crystal & symmetry & functional & result \\
\hline
Mg3AgIn2 & #123 & DFT (r2SCAN) & average Bader volume of Mg 7.2 Å3; average Bader volume of Ag 32.4 Å3; average Bader volume of In 36.4 Å3 \\
EuRu2Si2 & #139 & DFT (r2SCAN) & average Bader volume of Eu 18.0 Å3; average Bader volume of Ru 19.7 Å3; average Bader volume of Si 14.8 Å3 \\
Rb2B2P2O9 & P-1 & DFT (r2SCAN) & average Bader volume of Rb 25.7 Å3; average Bader volume of B 1.1 Å3; average Bader volume of P 2.7 Å3; average Bader volume of O 15.1 Å3 \\
Li7SbAs4 & C2/c & DFT (r2SCAN) & average Bader volume of Li 3.9 Å3; average Bader volume of Sb 26.2 Å3; average Bader volume of As 44.7 Å3 \\
Ba2CrThTe7 & Pnma & r2SCAN+rVV10 & average Bader volume of Ba 28.2 Å3; average Bader volume of Cr 12.0 Å3; average Bader volume of Th 22.9 Å3; average Bader volume of Te 40.1 Å3 \\
K2Hg3IrO6 & #12 & DFT (r2SCAN) & average Bader volume of K 17.4 Å3; average Bader volume of Hg 22.4 Å3; average Bader volume of Ir 11.7 Å3; average Bader volume of O 12.5 Å3 \\
MgPt6Cu & #225 & DFT (r2SCAN) & average Bader volume of Mg 4.8 Å3; average Bader volume of Pt 17.3 Å3; average Bader volume of Cu 10.1 Å3 \\
Ra2HOAt & #12 & r2SCAN+rVV10 & average Bader volume of Ra 33.0 Å3; average Bader volume of O 20.3 Å3; average Bader volume of H 13.6 Å3; average Bader volume of At 57.8 Å3 \\
ScHBr2 & P63/mmc & r2SCAN+rVV10 & average Bader volume of Sc 9.9 Å3; average Bader volume of H 6.6 Å3; average Bader volume of Br 30.3 Å3 \\
MgAu5In2 & I4/mmm & DFT (r2SCAN) & average Bader volume of Mg 5.8 Å3; average Bader volume of Au 21.9 Å3; average Bader volume of In 16.9 Å3 \\
RhTi3Se6 & #148 & DFT (r2SCAN) & average Bader volume of Rh 15.8 Å3; average Bader volume of Ti 9.8 Å3; average Bader volume of Se 25.6 Å3 \\
h-yttrium orthoferrite & #185 & r2SCAN+U & average Bader volume of Y 11.9 Å3; average Bader volume of Fe 9.1 Å3; average Bader volume of O 13.9 Å3 \\
Fe4Rh4Pt5 & #87 & DFT (r2SCAN) & average Bader volume of Fe 9.9 Å3; average Bader volume of Rh 15.0 Å3; average Bader volume of Pt 16.9 Å3 \\
YZrP2 & #166 & DFT (r2SCAN) & average Bader volume of Y 14.6 Å3; average Bader volume of Zr 13.9 Å3; average Bader volume of P 26.6 Å3 \\
CaCd2Sb2 & #164 & r2SCAN+rVV10 & average Bader volume of Ca 15.3 Å3; average Bader volume of Cd 23.5 Å3; average Bader volume of Sb 39.8 Å3 \\
LiPtBi2 & #164 & DFT (r2SCAN) & average Bader volume of Li 3.7 Å3; average Bader volume of Pt 25.6 Å3; average Bader volume of Bi 31.9 Å3 \\
Sr3HfV2O9 & #5 & r2SCAN+U & average Bader volume of Sr 15.8 Å3; average Bader volume of Hf 9.4 Å3; average Bader volume of V 6.7 Å3; average Bader volume of O 12.7 Å3 \\
ScZr2Ir & #71 & DFT (r2SCAN) & average Bader volume of Sc 11.9 Å3; average Bader volume of Zr 19.4 Å3; average Bader volume of Ir 30.7 Å3 \\
PrPtSi & #109 & DFT (r2SCAN) & average Bader volume of Pr 20.0 Å3; average Bader volume of Pt 27.2 Å3; average Bader volume of Si 17.8 Å3 \\
CrRh3 & #59 & DFT (r2SCAN) & average Bader volume of Cr 9.6 Å3; average Bader volume of Rh 14.8 Å3 \\
Ba2SrPt4Sn3 & #115 & DFT (r2SCAN) & average Bader volume of Ba 26.7 Å3; average Bader volume of Sr 17.9 Å3; average Bader volume of Pt 28.9 Å3; average Bader volume of Sn 23.2 Å3 \\
NiCu2Au & I-4m2 & DFT (r2SCAN) & average Bader volume of Ni 11.3 Å3; average Bader volume of Cu 11.0 Å3; average Bader volume of Au 17.6 Å3 \\
Sr2FeO3Br & #129 & r2SCAN+U+rVV10 & average Bader volume of Sr 16.6 Å3; average Bader volume of Fe 8.2 Å3; average Bader volume of O 14.0 Å3; average Bader volume of Br 33.6 Å3 \\
SiOF2 & #57 & r2SCAN+rVV10 & average Bader volume of Si 2.7 Å3; average Bader volume of O 17.2 Å3; average Bader volume of F 16.0 Å3 \\